DFT results

- amorphous In-Ga-Zn oxide (In:Ga:Zn = 2:1:2), O atom (neighbours Zn at 1.91 Å (which has 4 O), In at 2.14 Å (5 O), In at 2.21 Å (6 O), Zn at 2.24 Å (5 O)), defect-free, quenched sample 2, 1 eV broadening, energy scale calibrated to ZnO's measured peak: r2SCAN with half a core hole (remark: such values missed their lab check; a learned potential made the glass) onset of the O K-edge absorption (where the cross-section reaches 0.25 Mb) 531.43 eV, centroid of the O K-edge absorption (over 528 to 548 eV) 538.55 eV, peak energy of the O K-edge absorption (1st of 2 peaks) 534.1 eV, peak energy of the O K-edge absorption (2nd of 2 peaks) 536.9 eV